Calculated properties

Au2ScMg, (110) film, about 9 Å thick, with Ag for the outermost Au
functional: PBEsol
density of states within about 0.2 eV of the Fermi energy: 0.630 states/eV per atom

MgCa2Ba(110) surface in P4mm, tetragonal, 8.7 Å film
functional: HSE06
remark: doubtful
density of states within about 0.2 eV of the Fermi energy: 1.076 states/eV per atom

ZrPt7Si2 in I4/mmm, (100) surface, 4.0 Å film
functional: PBEsol
density of states within about 0.2 eV of the Fermi energy: 0.631 states/eV per atom

BaMg3Ga2 in C2/m, (110) surface, 8.8 Å film
functional: r2SCAN+SOC
density of states within about 0.2 eV of the Fermi energy: 0.601 states/eV per atom